KMn2AsS (I4mm) by r²SCAN -> D_calc 3.71 g/cm^3, E_compound − E_competing phases -20 meV per atom, cohesive energy E_c 3.56 eV per atom
CsCuSe (Cmcm) by r²SCAN -> high-frequency dielectric constant ε_∞ (r2SCAN) 4.03